r2SCAN gives Mg6PdAg5 [No. 10] a D(E_F) of 0.29 per eV per atom.

HSE06 gives In2SnO5 [No. 62] a computed energy gap of 2.51 eV.

r2SCAN+U predicts that Cu2Mn3Cr(PO4)6 [No. 1] has a ΔE_f of -2.12 eV per atom.

r2SCAN predicts that Mn3Zr3S8 [R-3m] has an average Mn Bader charge of 1.25 e, an average Zr Bader charge of 2.07 e and an average S Bader charge of -1.24 e.

r2SCAN+rVV10 shifted to the HSE06 gap gives BaPdThSe3 [Cmcm] a real part of the refractive index for E ∥ a at 589 nm of 3.31, a refractive index along the b axis at 589 nm of 3.20 and a n_c(589 nm) of 3.34.

r2SCAN predicts that Ta4Rh3Pd9 [No. 187] has a Re ε_r at 633 nm wavelength of 20 and an absorptive part ε_2 of the complex permittivity for 633 nm light of 35.

r2SCAN+rVV10 gives Ba2InN [No. 63] a 400–700 nm absorption cross section per volume of a sphere in water in the small-particle limit of 21 μm²/μm³ and a 700–1350 nm absorption cross section per volume of a sphere in water in the small-particle limit of 7.9 μm²/μm³.

r2SCAN gives BaPt2Si2 [No. 15] an Im ε_inter at ħω = 0.5 eV of 24, an Im ε_inter at ħω = 0.75 eV of 15, an Im ε_inter at ħω = 1 eV of 20, an Im ε_inter at ħω = 1.25 eV of 25, an Im ε_inter at ħω = 1.5 eV of 20 and an Im ε_inter at ħω = 2 eV of 15.